Computed values

Within hybrid DFT (HSE06), Sb_Si in ordered Ge₀.₂₅Si₀.₇₅ [P4̄m2, No. 115] (ordered alloy, Wyckoff 2g, site coordination 2 Si + 2 Ge, d_avg = 2.38 Å) is found to have a shortest Sb–Si bond length, q = +1 of 2.56 angstrom and an off-centre displacement of the Sb atom at charge +1 of 0.01 angstrom.